First-principles data

According to DFT (r2SCAN), Ag3In4 (No. 12) has a density of states within about 0.2 eV of the Fermi level of 0.407 states/eV per atom. At the DFT (r2SCAN) level, orthorhombic dinickel germanide shows a formation energy of -0.28 eV per atom. As measured, it has a formation enthalpy of -111 kJ/mol.